Compound & Theory & Remark & d$_{TS}$(Mo-C), breaking bond [Å] & Magnitude of the imaginary vibrational wavenumber at the saddle point, slab kept rigid [cm⁻¹] & net Bader charge of the adsorbate at the transition state [e] & Change in forward activation energy on including zero-point energy [eV] \\
\hline
reaction Mo(CH2CHCH2)Cp(CO)2* → MoCp(CO)2* + CH2CHCH2* on Mo(321) & rev-vdW-DF2 & DFT didn't follow the whole path & 2.42 & 295 & -3.37 & -0.07 \\